[HSE06] Ba4Ta6O19 (I23): calculated band gap = 3.4 eV
[HSE06] AlGeTe (P6_3mc, No. 186): calculated band gap = 1.1 eV
[HSE06] Fe2VAl (P4/mmm, No. 123): calculated band gap = 1.0 eV
[an optimally tuned hybrid with spin-orbit coupling] LiMg2Hf2TaN6 (Fddd, No. 70): calculated band gap = 1.5 eV
[r2SCAN+rVV10] ZnCrO4 (I-4): calculated band gap = 2.5 eV
[DD-r2SCANH] 6H-SiC (P63mc): calculated band gap = 3.3 eV [observed: band gap = 2.86 eV (6H, 300 K)]
[HSE06] Ca9Y2O12 (P-3m1, No. 164): calculated band gap = 5.5 eV
[HSE06] Sn2SeS (Cm): calculated band gap = 1.0 eV
[r2SCAN+rVV10] CdAlSbSe (R3m, No. 160): calculated band gap = 0.9 eV
[HSE06] SrO3 (Aea2, No. 41): calculated band gap = 4.5 eV
[HSE06] K2Ge2SiO7 (P2_1, No. 4): calculated band gap = 5.1 eV
[r2SCAN] Ni3ZnGaAl (P3m1, No. 156): calculated band gap = 0.0 eV
[HSE06] Zn2Ti3O8 (P1): calculated band gap = 4.4 eV
[r2SCANh] Ca7CuZn8O16 (Pmn2_1, No. 31): calculated band gap = 2.6 eV
[r2SCAN] Ba3Rh2O9 (R-3c, No. 167): calculated band gap = 1.1 eV
[G0W0 with spin-orbit coupling] Pb3TiO5 (Pmc2_1, No. 26): calculated band gap = 3.3 eV